Simulation summary

When an ordered monolayer of the carboxylic acid C13H23F3O2 (R-COOH → RCOO* + ½ H2, R = 12,12,12-trifluorododecyl) on pristine (110) facet of Ta (Γ = 4.35 molecules nm⁻², 1/cell) is calculated with BEEF-vdW on rev-vdW-DF2 geometries (remark: not checked against measurements; a carboxylate has bent over, and binds through its carbon too), the ΔE_rxn per molecule (vs uncoated surface + gas, negative if favourable) is -3.68 eV.